{"formula": "triclinic Nb₂W₂CN₂", "sg": "#1", "xc": "HSE06", "remark": "doubtful: it includes the strain energy of another functional's geometry", "ΔE_f [eV atom⁻¹]": -0.5}
{"formula": "La2Ru4GeSb3", "sg": "P-4m2", "xc": "LDA", "remark": "doubtful: it includes the strain energy of another functional's geometry", "ΔE_f [eV atom⁻¹]": -0.5}
{"formula": "monoclinic lithium chromium iodide Li₂CrI₄", "sg": "#12", "xc": "HSE06", "mean atomic volume [Å^3/atom]": 31}
{"formula": "tetragonal intermetallic V₂PdAuNi₈", "sg": "#115", "xc": "WC", "DOS near E_F (about ±0.4 eV) [states/eV per atom]": 1.034}
{"formula": "triclinic Li₂IrBr₂Cl₄", "sg": "#2", "case": "+2% biaxial strain in (001), no Poisson relaxation", "xc": "LDA", "DOS near E_F (about ±0.2 eV) [states/eV per atom]": 0.765}
{"formula": "CaPd2GeSi", "sg": "P4/nmm", "xc": "MACE-MPA-0 (machine-learned potential)", "lowest zone-center optical phonon frequency (negative if imaginary) [cm-1]": 55.93}
{"formula": "orthorhombic strontium molybdenum oxide SrMoO₃", "sg": "#74", "case": "+1.6% (001) biaxial strain", "xc": "HSE03", "DOS near E_F (about ±0.4 eV) [states/eV per atom]": 0.333, "strain energy [meV/atom]": 5.937, "mean in-plane stress σ_∥ (positive = tensile) [GPa]": 4.803}
{"formula": "tetragonal Cs₅CuO₂Te", "sg": "#123", "xc": "HSE06", "calculated minimum direct band gap [eV]": 1.950}
{"formula": "PbCuPt2O6", "sg": "Cmmm", "xc": "HSE03", "net magnetization [Bohr magnetons per atom]": 0.1}
{"formula": "stannite Cu2ZnSiTe4", "sg": "I-42m", "case": "+0.8% biaxial strain in the (001) plane", "xc": "SevenNet-l3i5 (machine-learned potential)", "strain energy [meV/atom]": 0.619, "mean in-plane stress σ_∥ (positive = tensile) [GPa]": 0.465}
{"formula": "rhombohedral calcium cadmium oxide Ca₃CdO₄", "sg": "#166", "xc": "PBEsol", "calculated minimum direct band gap [eV]": 2.531}
{"formula": "CrMn2I6", "sg": "C2/m", "xc": "rev-vdW-DF2", "highest spin magnetic moment among all atomic sites [μ_B]": 4.329}